Calculated properties

* double perovskite LiSr2ReO6 [I4/m], gap: HSE06, wavelength: 2000, pitch: 900, height: 1000: r2SCAN+rVV10 with the gap of HSE06, with independent particles refractive index n of the film at 2000 nm 2.24, 2000 nm k value of the film 0.00
* glaserite-type Tl2MoO4 [P-3m1], gap: own, wavelength: 2000, pitch: 900, height: 1000: r2SCAN+rVV10, with independent particles refractive index n of the film at 2000 nm 2.27, 2000 nm k value of the film 0.00
* monoclinic Ag2Nb4O11 [Cc], gap: HSE06, wavelength: 2000, pitch: 900, height: 1000: r2SCAN with the gap of HSE06, with independent particles refractive index n of the film at 2000 nm 2.35, 2000 nm k value of the film 0.00